Task: estimate the r2SCAN-D4//PBE0-D3(BJ) result for gaseous [MnCl2]2 (remark: a ground state's spin is unsure).
Answer: energy of the undecet relative to the singlet 8.8 kJ/mol

Task: estimate the HSE06 result for a Sn<sub>Sb</sub> center in zinc-blende GaSb (F-43m) (remark: not checked against measurements).
Answer: highest stable charge q 0.00 e and lowest stable charge state q -1 e

Task: estimate the DD-r2SCAN + one-dimensional multiphonon theory with HSE06 coupling result for Se on O's site in InGaZnO4 (P2/m) (with its cations ordered, on the O site with 1 Ga + 3 In neighbours at a mean 2.15 Å, net spin 1 μB at charge +1 and 0 μB at charge 0, in a metastable form at charge +1) (remark: one charge is never the lowest (negative U); from an extrapolated curve; other routes probably dominate; such values missed their lab check badly, and real capture can be far faster).
Answer: direct non-radiative multiphonon capture cross-section for holes at 300 K, defect initially in charge state 0 1e-17 cm²

Task: estimate the optB88-vdW//rev-vdW-DF2 result for CH<sub>3</sub>I_ads → CH<sub>3</sub>_ads + I_ads on aluminum-terminated Al<sub>3</sub>Ta(110) (remark: not checked against measurements).
Answer: reaction energy for separately adsorbed reactants and products -1.69 eV

Q: What does r2SCAN with spin–orbit coupling give for Li<sub>4</sub>La<sub>3</sub>Ge<sub>4</sub> (Immm) (r²SCAN geometry, a < b < c setting)?
A: The Sharvin conductance per unit area through the (111) plane is 0.243 ×10¹⁵ S/m².

Task: estimate the RPBE//rev-vdW-DF2 result for dissociation of adsorbed SiHI into adsorbed SiH and an adsorbed I atom on Si-terminated IrSi(011) (axes b < a < c) (remark: not checked against measurements).
Answer: reaction energy for separately adsorbed reactants and products -0.09 eV

Task: estimate the HSE06 result for wz-AlN:Sr,Sn with 4.17% Sr and 4.17% Sn as percentages of all cation sites (fully relaxed, single Al<sub>44</sub>Sr<sub>2</sub>Sn<sub>2</sub>N<sub>48</sub> SQS) (remark: not checked against measurements).
Answer: lattice parameter a 3.155 Å and lattice parameter c 5.041 Å

Task: estimate the r2SCAN+rVV10 result for isolated manganese atom on a free-standing hexagonal BN monolayer with a single nitrogen vacancy (remark: not checked against measurements; the top is a crossing of two electronic states; assumes that the spin changes freely).
Answer: energy barrier for penetration through the sheet from above, measured from the landing site 2.90 eV and energy barrier for penetration through the sheet from below, measured from the landing site 2.90 eV